First-principles data

We ran a mean-field microkinetic model on rev-vdW-DF2 (worse than guessing on published processes) on thermal atomic layer deposition of molybdenum on Mo(321) with MoCp(CO)2(NO) as the precursor and H2 as the co-reactant (doses: 10 Pa for 2 s then 100 Pa for 10 s, with 5 s purges) (remark: this model missed its lab check; every site acts as a step edge in the model; the model has no sink for the precursor's carbon, so any that stays limits growth; saturation is unsure, as dense layers rebuild the surface; no growth of Mo, with solid C favoured; that may be false, as this functional puts deposition too far uphill) and found that its net per-cycle Mo growth at 300 °C is 0.00 atoms/nm².
When thermal AB-cycle ALD of Mo3Si (A = MoI4, B = SiH3Cl) on Si-terminated Mo3Si(110) (doses: 10 Pa for 2 s then 100 Pa for 10 s, with 5 s purges) is calculated with a mean-field microkinetic model on r²SCAN+rVV10//rev-vdW-DF2 (worse than guessing on published processes) (remark: this model missed its lab check; growth from the precursor alone may be false; some by-products' volatility is assumed; self-limited growth, off the film's composition; the amount may depend on the film's assumed reach), the net per-cycle Mo growth at 200 °C is 15 atoms/nm² and the net per-cycle Si growth at 200 °C is 30 atoms/nm².
When the thermal ALD process for MoSi2 with Mo(CO)6 as the first precursor and SiH3N(CH3)2 as the second reactant on Si-terminated tetragonal MoSi2(112) (doses: 10 Pa for 2 s then 100 Pa for 10 s, with 5 s purges) is calculated with a mean-field microkinetic model on optB88-vdW//rev-vdW-DF2 (worse than guessing on published processes) (remark: this model missed its lab check; the model has no sink for the precursor's carbon, so any that stays limits growth; saturation is unsure, as dense layers rebuild the surface; no growth of MoSi2, with solid SiC favoured; that may be false, as this functional puts deposition too far uphill), the net per-cycle Mo growth at 100 °C is 0.00 atoms/nm², the net per-cycle Si growth at 100 °C is 0.00 atoms/nm², the net per-cycle Mo growth at 300 °C is 0.00 atoms/nm², the net per-cycle Si growth at 300 °C is 0.00 atoms/nm², the net per-cycle Mo growth at 400 °C is 0.00 atoms/nm² and the net per-cycle Si growth at 400 °C is 0.00 atoms/nm².